An Ir-on-Hf substitution (Ir_Hf) in baddeleyite-type HfO₂ (charge 0, spin 1/2, about C1 symmetry, nucleus: Hf with 7 O at 2.04 to 2.22 Å, 3.18 Å from the atom with the most spin) was studied in r2SCAN on HSE06 geometries (remark: hardly checked against measurements for such a metal; the isotropic part lacks core polarization), where its isotropic component of the ¹⁷⁷Hf hyperfine tensor equals 20.6 MHz and its ¹⁷⁷Hf dipolar HFC A_dip (A∥ = A_iso + 2A_dip) equals 1.06 MHz.